DFT results

compound & case & method & remark & result \\
\hline
surface decomposition of CH$_{2}$OH* to CHOH* + H* on the Si termination of tetragonal-phase MoSi$_{2}$(112) & - & harmonic transition-state theory on optB88-vdW//rev-vdW-DF2 & the same calculation in rev-vdW-DF2 missed its lab check on barriers; the surface itself rearranges; the barrier may be too low, as DFT didn't follow the whole path & log10 of the reverse rate constant in s⁻¹ at 300 °C, per site at unit coverages 2.3 \\
In-Zn-O in the amorphous phase (In:Zn at. ratio 1:1) & O vacancy (charge +1; the missing O was bonded to 1 In and 2 Zn; nearest metals Zn at 1.7 Å, Zn at 1.9 Å, In at 2.4 Å, In at 3.4 Å and Zn at 3.6 Å) & HSE06 on r²SCAN geometries & not checked against measurements; a learned potential made the glass; it may ionize in a larger cell; this form is never the stable one in HSE06 & standard deviation σ of the entire In, Ga and H hyperfine pattern in ESR 16.3 mT; rms EPR linewidth ΔB$_{rms}$ (whole pattern, In, Ga and H hyperfine structure, top-contributing nucleus left out) 12.6 mT; PR_spin (fraction of cell, ≈160 atoms) 0.042 \\
aqueous conversion of [Co(CH2N5)(OH)(H2O)3] (trigonal bipyramidal, quartet, ligand bound by 1 ring N) to [Co(CH2N5)(OH)(H2O)4] (octahedral, quartet, ligand bound by 1 ring N) & balanced by liquid water; ligand, in any protonation state: 5-aminotetrazolate & ωB97M-V/SMD//B3LYP-D4 with 12 explicit outer waters and a learned potential's vibrations & not checked against measurements; unsure by about 10 kJ/mol & change in standard Gibbs free energy at 25 °C 4.0 kJ/mol \\
gas-phase dissociative ionization e⁻ + Hmmp → CH3OCH2C(CH3)OH + CH3⁺ + 2 e⁻ & parent molecule: 1-methoxy-2-methyl-2-propanol & r²SCAN-D4//ωB97X-D3(BJ) & - & thermochemical onset at 0 K 13.35 eV \\
a-Al$_{2}$O$_{3}$ with an OH site density of 7.2 sites/nm² & reaction [C6H6N]* + AlMe2(OiPr) → Me* + [C6H6N]AlMe(OiPr) (AlMe2(OiPr) = isopropoxodimethylaluminium) at a full inhibitor layer of aniline (bound by aniline + OH* → C6H6N* + H2O; 4.5 per nm²), 1.11 nm² cell, gas at 10 Pa & transition-state theory on r²SCAN+rVV10 & not checked against measurements; a higher saddle may lie on the way; an unconfirmed saddle; one patch of a glass that a learned potential made; the slab has a lower form; with estimated vibrations & log10 of the site-normalised net rate (s⁻¹) at 150 °C, parallel reactions not considered -32.4; log10 of the site-normalised net rate (s⁻¹) at 250 °C, parallel reactions not considered -27.2; log10 of the site-normalised net rate (s⁻¹) at 350 °C, parallel reactions not considered -23.6 \\
zinc-blende SiGe & Cr replacing Si (CrSi), an ordered alloy, net spin 2 μB at charge 0 and 3 μB at charge -1 & r²SCAN + one-dimensional multiphonon theory with HSE06 coupling & may be a broken-symmetry spin state; the carrier changes its orbital on the way; from an extrapolated curve; other routes probably dominate; such values missed their lab check badly, and real capture can be far faster & electron trapping cross-section at 300 K, direct multiphonon mechanism, trap charge 0 before capture 5.8e-16 cm²; hole capture cross-section σ$_{p}$ at 300 K via direct multiphonon emission, defect charge q = -1 before capture 8.8e-21 cm² \\
R-stacked bilayer of trigonal prismatic WS$_{2}$ with the top-layer anions directly above the bottom-layer metal atoms & sites lettered from the bottom, anions in capitals & r²SCAN+rVV10 & not checked against measurements & energy of the valence band top at the Gamma point measured from the vacuum level above -5.553 eV; VBM weight on layer 1 from the bottom 46 %; VBM weight on layer 2 from the bottom 54 %; conduction band minimum at K relative to the top vacuum level -4.040 eV; layer 1 character of the conduction-band minimum (bottom layer = 1) 100 %; layer 2 character of the conduction-band minimum (bottom layer = 1) 0.00 % \\
gas-phase dissociative electron attachment e⁻ + SiEt(NMe2) → SiEt + NMe2⁻ & - & ωB97M-V//ωB97X-D3(BJ) & not checked against measurements & thermochemical onset at 0 K 3.57 eV \\